DFT results

Crystal  Case  Theory  Remark  Result
H interstitial near the a-Al2O3/β-Ga2O3(-201) interface  4.2 Å inside a-Al2O3 from interface 2, coordinated by 1 O (q = +1) or 2 Al (q = -1)  HSE06  one site in one model; one charge is only metastable; this method missed its lab check  Fermi-level position of the +1/0 charge-state crossover above the β-Ga2O3 VBM 6.47 eV; transition level below conduction band of β-Ga2O3 (+1/0) -2.28 eV; (+1/0) charge transition level above the VBM of amorphous Al2O3 5.76 eV; trap level (+1/0) below E_C of a-Al2O3 -0.32 eV
O vacancy defect near the interface of an amorphous SiO2 film with a β-Ga2O3(-201) substrate  1.0 Å into the β-Ga2O3 from interface 1, at a site bonded to 3 Ga + 1 Si  TASK  one site in one model; a metastable level in HSE06; not converged with the cell's size; the same calculation in HSE06 missed its lab check  Fermi-level position of the +2/+1 charge-state crossover above the β-Ga2O3 VBM 3.49 eV